Computed values

Formula, System, Functional, Remark, Result
"initially bare α-quartz SiO2(0001), closed by siloxane bridges, after replacing 3.5 O per nm² by S", 1.44 nm² cell, r2SCAN+rVV10, -, shift of the vacuum level from the unmodified surface (against the potential deep in the slab) -0.02 eV
β-Si3N4(0001) with 6.0 NH2 and 6.0 NH per nm², "reaction N-H* + TiBr4 → N-TiBr3* + HBr (first ligand exchange), 1.50 nm² cell", HSE06-D3(BJ)//r2SCAN+rVV10, -, "calculated gap of the thin slab with its surface states (before the step) 4.14 eV; highest occupied level of the slab (before the step, relative to vacuum) -4.86 eV; lowest unoccupied level of the slab (before the step, relative to vacuum) -0.72 eV; calculated gap of the thin slab with its surface states (after the step, with any gaseous product gone) 2.44 eV; highest occupied level of the slab (after the step, with any gaseous product gone, relative to vacuum) -5.74 eV; lowest unoccupied level of the slab (after the step, with any gaseous product gone, relative to vacuum) -3.29 eV"
La at an Ni site in a-Ni₅₀Zr₅₀, site-averaged, RPBE on r2SCAN geometries, not checked against measurements; a learned potential made the glass; only 1 site gave a value; sites were chosen for an easy hop of the host's atom, barrier to hop into a neighbouring Ni vacancy 0.08 eV
wet-etch step in which HF₂⁻(aq) breaks the Ge-Ge bond of Ge(SiH₃)₂(OH)-GeH₃ (cluster model of SiGe), "3 extra explicit H2O, [etchant] = 1 M, direct route, no adduct", B3LYP-D4/C-PCM, this method missed its lab check; ωB97M-V's barriers for Ge and SiGe are far above those from measured etch rates, Gibbs energy rise at 25 °C (between the two points that set ωB97M-V's barrier) 134.5 kJ/mol